formula & case & functional & remark & result \\
\hline
GeSe (amorphous) & reaction Ge-Se + HF → Ge-F + H-Se of one molecule with one Ge-Se bond, attack at the Ge of one GeSe4 unit, 2.4 Å bond taken as typical, leaving Se shared by 2 Ge with a bridging angle of 98° & PBE0-D3(BJ) on r2SCAN+rVV10 geometries & not checked against measurements; a learned potential made the glass & pre-reaction complex (PRC) formation energy from the free gas molecule and the empty glass host -0.22 eV \\
wet-etch step in which aqueous NH2O⁻ breaks the Si-Ge bond of the SiGe cluster model SiH3-GeH3 & 3 additional explicit water molecules, 1 M etchant, associative mechanism & ωB97M-V/C-PCM//B3LYP-D4 & this method missed its lab check; the change with temperature is unreliable; ωB97M-V's barriers for Ge and SiGe are far above those from measured etch rates & log10 of the reaction rate per bond in 1/s from the Eyring equation at 80 °C with 1 M etchant 5.9 \\
a-InGaZnO4 at a low density of 5.53 g/cm³ & O atom (of a hydroxyl; neighbours Ga at 1.90 Å (which has 5 O), Zn at 2.10 Å (4 O), Zn at 2.13 Å (4 O); H at 0.993 Å; 0.99 Å from the defect) at interstitial H (charge +1; as a hydroxyl; nearest metals Ga at 2.3 Å, Zn at 2.4 Å, Zn at 2.5 Å, Zn at 2.5 Å and Ga at 2.9 Å) & r2SCAN with half a core hole & such values missed their lab check; a learned potential made the glass & E_onset(with defect) − E_onset(without defect) for the same atom's O K-edge absorption 2.54 eV; O K-edge XAS centroid shift vs. the same atom in the defect-free structure 1.30 eV \\
initially bare Si(100), with buckled dimers (p(2×2)), then modified (added Br: 3.4 per nm²) & recoil ejection of Br from the surface, kick along the outward normal to the Br atom, which has 1 Br-Si bond to the surface and is outermost, 1.18 nm² cell at 0 K & r²SCAN & on a coarse k-mesh that may miss the band edges & calculated slab band gap before the recoil 0.78 eV \\